Calculated properties

1. Ba3Zr2O7 (I4/mmm), holes: HSE06 + spin-orbit coupling Seebeck coefficient at 300 K (doping 1e+18 per cm³) 736 μV/K, Seebeck coefficient at 300 K (doping 1e+19 per cm³) 538 μV/K, Seebeck coefficient at 300 K (doping 1e+20 per cm³) 346 μV/K, Seebeck coefficient at 300 K (doping 1e+21 per cm³) 180 μV/K
2. ZrCl (No. 166), holes: r²SCAN + spin-orbit coupling (remark: The undoped crystal's own electrons and holes change the coefficient by 10 μV/K or more up to 10²⁰ per cm³ at 300 K, up to 10²⁰ at 600 K and up to 10²¹ at 900 K, and the second set's often at heavier doping and lower temperature too. Those values, of which some even have their sign reversed, hang on the overlap, and on giving electrons and holes the same relaxation time. r2SCAN can close a real gap. HSE06 gives these bands no gap) Seebeck coefficient at 300 K (doping 1e+18 per cm³) -38 μV/K, Seebeck coefficient at 300 K (doping 1e+19 per cm³) -38 μV/K, Seebeck coefficient at 300 K (doping 1e+20 per cm³) -34 μV/K, Seebeck coefficient at 300 K (doping 1e+21 per cm³) 16 μV/K
3. ordered LaSe$_{1.75}$S$_{0.25}$ (No. 1), CB electrons: r²SCAN + spin-orbit coupling (remark: The undoped crystal's own electrons and holes change the coefficient by 10 μV/K or more up to 10¹⁹ per cm³ at 600 K and up to 10¹⁹ at 900 K, and the second set's often at heavier doping and lower temperature too. Those values, of which some even have their sign reversed, hang on the gap, and on giving electrons and holes the same relaxation time. r2SCAN usually makes a gap too narrow) Seebeck coefficient at 300 K (doping 1e+18 per cm³) -382 μV/K, Seebeck coefficient at 300 K (doping 1e+19 per cm³) -195 μV/K, Seebeck coefficient at 300 K (doping 1e+20 per cm³) -60 μV/K
4. BaSrTiS4 (P21/m), holes: r²SCAN + spin-orbit coupling Seebeck coefficient at 300 K (doping 1e+18 per cm³) 646 μV/K, Seebeck coefficient at 300 K (doping 1e+19 per cm³) 447 μV/K, Seebeck coefficient at 300 K (doping 1e+20 per cm³) 249 μV/K, Seebeck coefficient at 300 K (doping 1e+21 per cm³) 73 μV/K
5. AgAlGe$_2$O$_6$ (No. 15), holes: HSE06 + spin-orbit coupling Seebeck coefficient at 300 K (doping 1e+18 per cm³) 651 μV/K, Seebeck coefficient at 300 K (doping 1e+19 per cm³) 453 μV/K, Seebeck coefficient at 300 K (doping 1e+20 per cm³) 259 μV/K, Seebeck coefficient at 300 K (doping 1e+21 per cm³) 89 μV/K
6. AgAlSiS$_4$ (No. 82), CB electrons: r²SCAN + spin-orbit coupling Seebeck coefficient at 300 K (doping 1e+18 per cm³) -440 μV/K, Seebeck coefficient at 300 K (doping 1e+19 per cm³) -254 μV/K, Seebeck coefficient at 300 K (doping 1e+20 per cm³) -138 μV/K, Seebeck coefficient at 300 K (doping 1e+21 per cm³) -52 μV/K
7. TaAs$_2$ (No. 12), CB electrons: r²SCAN + spin-orbit coupling (remark: The undoped crystal's own electrons and holes change the coefficient by 10 μV/K or more up to 10²⁰ per cm³ at 300 K, up to 10²⁰ at 600 K and up to 10²⁰ at 900 K, and the second set's often at heavier doping and lower temperature too. Those values, of which some even have their sign reversed, hang on the overlap, and on giving electrons and holes the same relaxation time. r2SCAN can close a real gap. HSE06 gives these bands no gap) Seebeck coefficient at 300 K (doping 1e+18 per cm³) 1 μV/K, Seebeck coefficient at 300 K (doping 1e+19 per cm³) -1 μV/K, Seebeck coefficient at 300 K (doping 1e+20 per cm³) -21 μV/K, Seebeck coefficient at 300 K (doping 1e+21 per cm³) -27 μV/K
8. K$_2$Pt(IO$_3$)$_6$ (No. 148), holes: HSE06 + spin-orbit coupling (remark: The holes are so heavy that they may hop rather than move in bands, which the calculation assumes) Seebeck coefficient at 300 K (doping 1e+18 per cm³) 704 μV/K, Seebeck coefficient at 300 K (doping 1e+19 per cm³) 506 μV/K, Seebeck coefficient at 300 K (doping 1e+20 per cm³) 310 μV/K, Seebeck coefficient at 300 K (doping 1e+21 per cm³) 122 μV/K
9. ScInO3 (P63/mmc), electrons: HSE06 + spin-orbit coupling Seebeck coefficient at 300 K (doping 1e+18 per cm³) -347 μV/K, Seebeck coefficient at 300 K (doping 1e+19 per cm³) -163 μV/K, Seebeck coefficient at 300 K (doping 1e+20 per cm³) -48 μV/K
10. BiCuSCl$_2$ (No. 63), CB electrons: r²SCAN + spin-orbit coupling (remark: The undoped crystal's own electrons and holes change the coefficient by 10 μV/K or more up to 10¹⁹ per cm³ at 600 K and up to 10²⁰ at 900 K, and the second set's often at heavier doping and lower temperature too. Those values hang on the gap, and on giving electrons and holes the same relaxation time. r2SCAN usually makes a gap too narrow. HSE06 gives these bands a gap of 1.26 eV) Seebeck coefficient at 300 K (doping 1e+18 per cm³) -539 μV/K, Seebeck coefficient at 300 K (doping 1e+19 per cm³) -342 μV/K, Seebeck coefficient at 300 K (doping 1e+20 per cm³) -158 μV/K, Seebeck coefficient at 300 K (doping 1e+21 per cm³) -35 μV/K
11. Li$_3$P$_7$ (No. 19), CB electrons: HSE06 + spin-orbit coupling Seebeck coefficient at 300 K (doping 1e+18 per cm³) -626 μV/K, Seebeck coefficient at 300 K (doping 1e+19 per cm³) -429 μV/K, Seebeck coefficient at 300 K (doping 1e+20 per cm³) -243 μV/K, Seebeck coefficient at 300 K (doping 1e+21 per cm³) -93 μV/K
12. BaAuScSe$_3$ (No. 11), holes: r²SCAN + spin-orbit coupling (remark: The undoped crystal's own electrons and holes change the coefficient by 10 μV/K or more up to 10¹⁹ per cm³ at 600 K and up to 10²⁰ at 900 K, and the second set's often at heavier doping and lower temperature too. Those values, of which some even have their sign reversed, hang on the gap, and on giving electrons and holes the same relaxation time. r2SCAN usually makes a gap too narrow. HSE06 gives these bands a gap of 0.87 eV) Seebeck coefficient at 300 K (doping 1e+18 per cm³) 446 μV/K, Seebeck coefficient at 300 K (doping 1e+19 per cm³) 255 μV/K, Seebeck coefficient at 300 K (doping 1e+20 per cm³) 103 μV/K, Seebeck coefficient at 300 K (doping 1e+21 per cm³) 16 μV/K
13. CsBeF$_3$ (No. 62), holes: r²SCAN + spin-orbit coupling (remark: The holes are so heavy that they may hop rather than move in bands, which the calculation assumes) Seebeck coefficient at 300 K (doping 1e+18 per cm³) 791 μV/K, Seebeck coefficient at 300 K (doping 1e+19 per cm³) 593 μV/K, Seebeck coefficient at 300 K (doping 1e+20 per cm³) 394 μV/K, Seebeck coefficient at 300 K (doping 1e+21 per cm³) 196 μV/K
14. δ-Y$_2$Si$_2$O$_7$ (No. 62), CB electrons: HSE06 + spin-orbit coupling Seebeck coefficient at 300 K (doping 1e+18 per cm³) -396 μV/K, Seebeck coefficient at 300 K (doping 1e+19 per cm³) -206 μV/K, Seebeck coefficient at 300 K (doping 1e+20 per cm³) -66 μV/K
15. CsGa$_3$ (No. 119), CB electrons: HSE06 + spin-orbit coupling Seebeck coefficient at 300 K (doping 1e+18 per cm³) -442 μV/K, Seebeck coefficient at 300 K (doping 1e+19 per cm³) -250 μV/K, Seebeck coefficient at 300 K (doping 1e+20 per cm³) -102 μV/K, Seebeck coefficient at 300 K (doping 1e+21 per cm³) -30 μV/K
16. Sr$_2$PdTiO$_6$ (No. 87), CB electrons: r²SCAN + spin-orbit coupling (remark: The undoped crystal's own electrons and holes change the coefficient by 10 μV/K or more up to 10¹⁸ per cm³ at 900 K, and the second set's often at heavier doping and lower temperature too. Those values hang on the gap, and on giving electrons and holes the same relaxation time. r2SCAN usually makes a gap too narrow. HSE06 gives these bands a gap of 2.27 eV) Seebeck coefficient at 300 K (doping 1e+18 per cm³) -549 μV/K, Seebeck coefficient at 300 K (doping 1e+19 per cm³) -352 μV/K, Seebeck coefficient at 300 K (doping 1e+20 per cm³) -169 μV/K, Seebeck coefficient at 300 K (doping 1e+21 per cm³) -54 μV/K
17. NaBaPdH3 (P63/mmc), holes: r²SCAN + spin-orbit coupling Seebeck coefficient at 300 K (doping 1e+18 per cm³) 576 μV/K, Seebeck coefficient at 300 K (doping 1e+19 per cm³) 379 μV/K, Seebeck coefficient at 300 K (doping 1e+20 per cm³) 191 μV/K, Seebeck coefficient at 300 K (doping 1e+21 per cm³) 55 μV/K
18. Sr$_2$PdF$_6$ (No. 64), CB electrons: r²SCAN + spin-orbit coupling (remark: The electrons are so heavy that they may hop rather than move in bands, which the calculation assumes) Seebeck coefficient at 300 K (doping 1e+18 per cm³) -824 μV/K, Seebeck coefficient at 300 K (doping 1e+19 per cm³) -626 μV/K, Seebeck coefficient at 300 K (doping 1e+20 per cm³) -427 μV/K, Seebeck coefficient at 300 K (doping 1e+21 per cm³) -224 μV/K
19. Ba$_2$Cu$_2$HfSe$_5$ (No. 12), CB electrons: r²SCAN + spin-orbit coupling (remark: The undoped crystal's own electrons and holes change the coefficient by 10 μV/K or more up to 10¹⁸ per cm³ at 300 K, up to 10¹⁹ at 600 K and up to 10²⁰ at 900 K, and the second set's often at heavier doping and lower temperature too. Those values hang on the gap, and on giving electrons and holes the same relaxation time. r2SCAN usually makes a gap too narrow. HSE06 gives these bands a gap of 0.67 eV) Seebeck coefficient at 300 K (doping 1e+18 per cm³) -380 μV/K, Seebeck coefficient at 300 K (doping 1e+19 per cm³) -245 μV/K, Seebeck coefficient at 300 K (doping 1e+20 per cm³) -99 μV/K, Seebeck coefficient at 300 K (doping 1e+21 per cm³) -24 μV/K
20. CsAs$_3$O$_8$ (No. 15), CB electrons: r²SCAN + spin-orbit coupling Seebeck coefficient at 300 K (doping 1e+18 per cm³) -406 μV/K, Seebeck coefficient at 300 K (doping 1e+19 per cm³) -215 μV/K, Seebeck coefficient at 300 K (doping 1e+20 per cm³) -70 μV/K
21. SrSeO$_4$ (No. 14), CB electrons: r²SCAN + spin-orbit coupling Seebeck coefficient at 300 K (doping 1e+18 per cm³) -415 μV/K, Seebeck coefficient at 300 K (doping 1e+19 per cm³) -223 μV/K, Seebeck coefficient at 300 K (doping 1e+20 per cm³) -75 μV/K
22. Sr$_2$SnSbP (No. 11), CB electrons: r²SCAN + spin-orbit coupling (remark: The undoped crystal's own electrons and holes change the coefficient by 10 μV/K or more up to 10¹⁸ per cm³ at 900 K, and the second set's often at heavier doping and lower temperature too. Those values hang on the gap, and on giving electrons and holes the same relaxation time. r2SCAN usually makes a gap too narrow. HSE06 gives these bands a gap of 0.83 eV) Seebeck coefficient at 300 K (doping 1e+18 per cm³) -337 μV/K, Seebeck coefficient at 300 K (doping 1e+19 per cm³) -155 μV/K, Seebeck coefficient at 300 K (doping 1e+20 per cm³) -46 μV/K, Seebeck coefficient at 300 K (doping 1e+21 per cm³) -46 μV/K
23. Ga7S10 (R32), electrons: r²SCAN + spin-orbit coupling Seebeck coefficient at 300 K (doping 1e+18 per cm³) -596 μV/K, Seebeck coefficient at 300 K (doping 1e+19 per cm³) -399 μV/K, Seebeck coefficient at 300 K (doping 1e+20 per cm³) -210 μV/K, Seebeck coefficient at 300 K (doping 1e+21 per cm³) -51 μV/K
24. Ca$_5$Ge$_3$ (No. 140), CB electrons: HSE06 + spin-orbit coupling Seebeck coefficient at 300 K (doping 1e+18 per cm³) 0 μV/K, Seebeck coefficient at 300 K (doping 1e+19 per cm³) -3 μV/K, Seebeck coefficient at 300 K (doping 1e+20 per cm³) -26 μV/K, Seebeck coefficient at 300 K (doping 1e+21 per cm³) -22 μV/K